First-principles data

[hybrid DFT (HSE06)] TiRhCuSn [F-43m], Hf substituting for Ti, 1 in 8: calculated widest gap in the density of states around E_F = 0.261 eV, calculated energy gap between occupied and unoccupied states = 0.261 eV
[vdW-DF2] tetragonal BaCuSn₃ (100) surface [I4mm], 9.8 Å film (remark: doubtful: it includes the strain energy of another functional's geometry): specific surface energy = 0.27 J/m^2
[PBEsol+D3] tetragonal Ca₄Cu₃AgTe₄F₄ [I4̄2m]: average electron effective mass = 0.22 m_e
[DFT (PBEsol)] K2V2HF3Cl4 [Fmmm]: mean interatomic distance between hydrogen and its 2 nearest neighbouring atoms = 1.819 Å
[DFT (r2SCAN)] trigonal Hf₆In₂N (0001) surface [P3̄m1], 15.3 Å film: specific surface energy = 1.87 J/m^2
[DFT (PBEsol)] Ti4RhBi2 [C2/c], neutral Bi-on-Rh antisite, 28-atom cell, from the pure elements: defect formation enthalpy ΔH_f = 2.57 eV
[DFT (PBEsol)] monoclinic CaTi₂WO₈ (100) surface [C2/m], 10.5 Å film: VBM depth below vacuum = 6.69 eV
[DFT (PBEsol)] B3NPAs [Cm], neutral B-on-As antisite, 24-atom cell, from the pure elements: defect formation enthalpy ΔH_f = 0.21 eV
[hybrid DFT (HSE06)] L12 CrPt3 [Pm-3m], Ru substituting for Cr, 1 in 8 (remark: doubtful): total magnetic moment per cell = 32.56 μ_B
[DFT (r2SCAN)] Pt [Fm-3m], Pb substituting for Pt, 1 in 27 (remark: doubtful): substitution energy = 0.05 eV
[SevenNet-0 (machine-learned potential)] orthorhombic Rb₂CdO₂ (010) surface [Pbcn], 9.5 Å film: specific surface energy = 0.40 J/m^2
[DFT (PBEsol)] rhombohedral Mg₆Ga₅N [R3̄c], neutral antisite gallium on the magnesium sublattice, 24-atom cell: average DOS within approximately ±0.4 eV of the Fermi level = 0.301 states/eV per atom
[PET-MAD-S 1.6 (machine-learned potential)] trigonal BaMgAu₂Al₂ [P3̄m1]: B_0 = 66 GPa
[DFT (PBEsol)] Sc10Ga3As3 [P-62m], Zn substituting for Ga, 1 in 6: substitution energy = 1.09 eV
[rVV10] SnGeTe3 [P-31m]: calculated band gap E_g = 0.00 eV
[DFT (LDA)] tetragonal Au₉CuIn₂ [P4/mmm]: average DOS within approximately ±0.4 eV of the Fermi level = 0.320 states/eV per atom
[DFT (PBEsol)] tetragonal Ru₂PtNiAl₄ [P4/mmm]: stiffness matrix element C33 = 360.3 GPa, stiffness matrix element C44 = 109.7 GPa, VRH Poisson's ratio = 0.281, longitudinal sound velocity v_l (polycrystalline) = 6.182 km/s, S-wave velocity of the polycrystalline material = 3.414 km/s, Debye temperature (elastic) = 480.9 K
[MACE-MPA-0 (machine-learned potential)] monoclinic La₃YLu₄O₁₂ [Pm]: shear modulus (VRH average) = 68.36 GPa, VRH Young's modulus = 177.0 GPa, highest Gamma-point phonon wavenumber of the calculated cell = 604.1 cm-1, ΔH_mix relative to LaLuO₃ (Pnma) and YLuO₃ (Pnma) = 4.946 meV atom⁻¹, VRH Poisson's ratio = 0.295, longitudinal sound velocity v_l (polycrystalline) = 5.393 km/s
[r2SCAN+D3(BJ)-ATM] Al4Zr2C5 [R-3m], B substituting for C (next to 5 Al), 1 in 15: average DOS within approximately ±0.4 eV of the Fermi level = 0.203 states/eV per atom
[DFT (r2SCAN)] monoclinic MgSnZn₂O₄ [Cm] (remark: doubtful): orientationally averaged effective hole mass (harmonic average) = 2.267 m_e
[DFT (LDA)] rhombohedral Zn₂SnGeO₆ [R3]: average electron effective mass = 0.22 m_e
[DFT (r2SCAN)] monoclinic ordered Ba₀.₂Ca₀.₈Te [C2/m], neutral vacant tellurium site (next to 6 Ca), 30-atom cell (remark: doubtful: the run may have ended in a false, metastable or unconverged electronic or spin state): mean radial displacement of the defect's first coordination shell (positive outward) = 0.127 Å, largest atomic shift in the host crystal = 0.141 Å
[DFT (PBEsol)] Sn4GeSe5 [I4]: shear modulus (VRH average) = 23.96 GPa, VRH Young's modulus = 62.02 GPa, stiffness matrix element C11 = 127.6 GPa, stiffness matrix element C12 = 26.23 GPa, stiffness matrix element C13 = 7.59 GPa, stiffness matrix element C33 = 117.1 GPa
[DFT (r2SCAN)] monoclinic Hf₂ScRu₄In [P2/m]: E_form = -0.65 eV atom⁻¹
[hybrid DFT (HSE06)] MgZnS2 [Pna21], neutral S vacancy (site 2 of 2), 32-atom cell: mean radial displacement of the defect's first coordination shell (positive outward) = -0.256 Å, largest atomic shift in the host crystal = 0.422 Å
[hybrid DFT (HSE06)] tetragonal MgAu₂Bi [P4/mmm], neutral vacant bismuth site, 32-atom cell: average DOS within approximately ±0.4 eV of the Fermi level = 0.298 states/eV per atom
[hybrid DFT (HSE06)] monoclinic Ba₂Ir₃O₈ [C2/m], fluorine-for-oxygen substitution (site 2 of 3), 1 in 16 (remark: doubtful: the average over energy may be far from the value at the Fermi level itself, and can even change the other way): average DOS within approximately ±0.4 eV of the Fermi level = 0.203 states/eV per atom
[WC] tetragonal ordered W₀.₆₂₅Mo₀.₃₇₅ (110) surface [P4/mmm], 8.9 Å film: calculated band gap E_g = 0.00 eV
[TPSS] monoclinic BeSnPBi [Cc]: average DOS within approximately ±0.4 eV of the Fermi level = 0.061 states/eV per atom
[DFT (PBEsol)] rhombohedral HfInSe₂ (112̄0) surface [R3m], 7.2 Å film: mean distance to the closest neighbouring atom = 2.647 Å, slab thickness d between the centres of the outermost atoms = 6.090 Å, smallest interatomic separation = 2.526 Å
[SOGGA] trigonal Au₃In₄Sn₂ [P3̄m1], neutral vacant tin site, 36-atom cell: average DOS within approximately ±0.4 eV of the Fermi level = 0.380 states/eV per atom
[r2SCAN+rVV10] tetragonal RuNi₄Ga₅ (110) surface [P4/mmm], 6.2 Å film: specific surface energy = 1.58 J/m^2